Simulation summary

r2SCAN+rVV10 gives wurtzite AlN with Lu on 33.3% of the cation sites ((0001) film at -3% biaxial strain, one quasi-random Al32Lu16N48 cell, single domain) a clamped-ion piezoelectric constant e33 of -0.67 C/m², an internal-strain part of the piezoelectric constant e33 of 1.98 C/m² and a clamped-ion elastic constant C33 of 407 GPa.
r2SCAN+rVV10//rev-vdW-DF2 predicts that Mo(HN(CH3)2)(N(CH3)2)2(NH2) adsorbed on Mo/N-terminated β-Mo2N(001) (remark: the same calculation in rev-vdW-DF2 missed its lab check) has a formation energy (against Mo(s), CH4(g), NH3(g) and H2(g)) of 2.34 eV.